formula, space group, case, method, remark, result, experimental value
Cr₃B₄ (chromium boride), Immm, "(100) slab, 7.2 Å thick film", r2SCAN, doubtful, work function Φ 4.71 eV, Cr3B4 (Immm): work function = 3.14 eV (298 K)
NiAl (nickel monoaluminide), -, "slab cut parallel to the (110) plane, approximately 12 Å thick, with Cu on the outermost Al sites", PBE, -, D(E) averaged from about 0.2 eV below to about 0.2 eV above E_F 0.546 states/eV per atom, -
3C-silicon carbide, F-43m, "neutral Si-on-C antisite defect (Si(C)), 54-atom simulation cell", r2SCAN, -, average nearest-neighbor outward relaxation at the defect site 0.236 Å; largest host-atom relaxation distance 0.236 Å, -
WMo intermetallic, Cmmm, "(100) slab, 9.4 Å thick film", PBEsol, -, average nearest-neighbor distance ⟨d_NN⟩ 2.641 Å; height difference between the highest and lowest nuclei in the film 7.586 Å; min. internuclear distance 2.607 Å, -